Calculated properties

When the lithium protactinium nitride LiPaN<sub>2</sub> [#225] is calculated with DFT-HSE06, the calculated electronic band gap is 2.70 eV.

We ran r2SCAN+rVV10 on a (111)-oriented surface of zirconium diphosphide [#62] and found that its work function φ is 4.32 eV.

When ScFeSi [Pnma] is calculated with DFT-r2SCAN, the magnetic moment is 0.00 μ_B/atom.

We ran r2SCAN+rVV10 on the potassium beryllium oxide K<sub>2</sub>BeO<sub>2</sub> [#14] and found that its V/N is 15.5 Å^3/atom.

When the MoC-gated stack (high-k: 1.8 nm HfO<sub>2</sub>, IL: 0.7 nm SiO<sub>2</sub>) incorporating 2 N (O plane) and 4 Al (contact plane) is calculated with DFT-PBE, the interfacial separation energy is 5.10 J/m^2.

When the point defect O<sub>i</sub> in orthorhombic strontium zirconate [#62] is calculated with DFT-r2SCAN, the binding energy of an extra oxygen atom to the host lattice is -0.78 eV, the volume change on inserting one O atom is 7.0 Å^3 and the change in total magnetic moment of the cell on adding one O atom is 0.00 μB.

We ran r2SCAN+rVV10 on the gallium aluminum antimonide GaAlSb<sub>2</sub> [#122] and found that its V/N is 28.8 Å^3/atom.

When Cs2PbB6O12 [P-3] is calculated with r2SCAN+rVV10, the ρ<sub>calc</sub> is 3.88 g/cc, the signed distance to the hull of all other phases (positive above) is 69 meV per atom and the atomisation energy per atom is 5.98 eV/atom.

When the potassium actinium molybdenum oxide KAcMo<sub>2</sub>O<sub>8</sub> [#82] is calculated with DFT-r2SCAN, the E<sub>form</sub> is -2.67 eV/atom.

When Li3AgRe4O8F16 [Pmm2] is calculated with r2SCAN+rVV10, the V/N is 12.9 Å^3/atom.

We ran effective-mass theory with HSE06 parameters on Si with 4×10¹³ cm⁻³ Al at +0.6% strain and found that its RMS radius is 2.64 nm.

When the hafnium vanadium phosphide HfVP [#139] is calculated with DFT-r2SCAN, the V/N is 15.0 Å^3/atom.

We ran DFT-r2SCAN on the Tb-Th-Al compound TbThAl<sub>4</sub> [#191] (remark: 4f moments left out) and found that its magnetic moment is 0.00 μ_B/atom.

When the lithium lutetium copper phosphide Li<sub>2</sub>Lu<sub>2</sub>Cu<sub>2</sub>P<sub>3</sub> [#164] is calculated with DFT-r2SCAN, the V/N is 15.5 Å^3/atom.

We ran DFT-HSE06 on rubidium tin trichloride [#161] and found that its calculated electronic band gap is 3.96 eV.

When the lutetium platinum phosphide LuPtP [#187] is calculated with DFT-r2SCAN, the V/N is 18.2 Å^3/atom.

When AcSBr [Pbca] is calculated with DFT-HSE06, the calculated electronic band gap is 4.08 eV.

We ran rev-vdW-DF2 on the lead beryllium iodide Pb<sub>7</sub>BeI<sub>16</sub> [#8] (no spin) and found that its ρ<sub>calc</sub> is 5.77 g/cc.

When alpha-zirconium nitride iodide [#59] is calculated with DFT-HSE06, the calculated electronic band gap is 2.19 eV.

When the point defect V<sub>O</sub> (q = 0) in NiSrTeO<sub>6</sub> [#149] is calculated with r2SCAN+U, the vacancy-induced change in total magnetic moment is 2 μB.

We ran DFT-HSE06 on the lead tin fluoride PbSnF<sub>8</sub> [#82] and found that its calculated minimum direct band gap is 4.36 eV.

When La2RuZnPb [Pmc21] is calculated with DFT-r2SCAN, the ρ<sub>calc</sub> is 8.45 g/cc, the signed distance to the hull of all other phases (positive above) is 117 meV per atom, the atomisation energy per atom is 4.13 eV/atom and the total DOS at the Fermi energy is 0.72 per eV per atom.

We ran r2SCAN+rVV10 on Si<sub>2</sub>Se<sub>3</sub>F<sub>2</sub> [#31] and found that its calculated electronic band gap is 3.11 eV.

When Zn<sub>3</sub>TeSe<sub>2</sub> [#156] is calculated with r2SCAN+rVV10, the ρ<sub>calc</sub> is 5.49 g/cc, the signed distance to the hull of all other phases (positive above) is 27 meV per atom and the atomisation energy per atom is 2.86 eV/atom.